{"formula": "B2 ruthenium aluminide", "case": "W substituting for Ru (W_Ru)", "xc": "DFT (PBEsol)", "remark": "not checked against measurements", "isotropic principal value of the elastic dipole (positive if it expands the crystal) [eV]": 5.8}
{"formula": "reaction of [Bi(H2O)8]³⁺ with NH3 in water to yield [Bi(NH3)(H2O)7]³⁺ and H2O", "xc": "ωB97M-V/SMD//B3LYP-D4 with 12 explicit outer waters", "remark": "this method missed its lab check; the method's mean absolute error on like measurements is 1.8 log units", "log10 of the binding constant at 25 °C": 6.0, "standard Gibbs energy of reaction at 25 °C [kJ/mol]": -34.5}
{"formula": "monoclinic HfO2", "sg": "P21/c", "case": "P on Hf's site, charge +1, P relaxed off the site, no free-carrier scattering, 1e20 defects/cm³, axes a < b < c", "xc": "HSE06 (partly with r²SCAN force constants) + T-matrix and Boltzmann transport", "remark": "the same calculation in r2SCAN missed its lab check on dopants that give free carriers; the defect's scattering is probably a little low; the host's anharmonic force constants fit less well than usual", "lattice thermal conductivity at 300 K (along a) [W/(m K)]": 8.91, "lattice thermal conductivity at 300 K (along b) [W/(m K)]": 9.30, "lattice thermal conductivity at 300 K (perpendicular to a and b) [W/(m K)]": 7.89}
{"formula": "Rh", "sg": "Fm-3m", "case": "Al-O pair (Al on Rh's site and interstitial O), 108-site supercell, 1.76 Å apart, sharing no host neighbours, O beside 3 Rh", "xc": "DFT (r2SCAN)", "change in the relaxation volume on pairing [Å³]": -1.9, "largest displacement of a host atom [Å]": 0.22, "Bader charge of Al [e]": 2.18, "shortest Al-Rh distance [Å]": 2.48, "displacement of Al off the lattice site [Å]": 0.32, "Bader charge of O [e]": -1.11}